Simulation summary

- La3LuCo4Si4 (I4mm): r2SCAN meta-GGA volumetric mass density 6.644 g cm⁻³, avg. NN distance rNN 2.510 angstrom, a-axis length 5.482 angstrom, cell length c 15.63 angstrom, average nearest-neighbor distance around La (CN = 8) 3.089 angstrom, average nearest-neighbor distance around Lu (CN = 8) 2.851 angstrom
- 211 MAX phase Ti2AlC: GGA-PBEsol volume per atom 14 Å³ per atom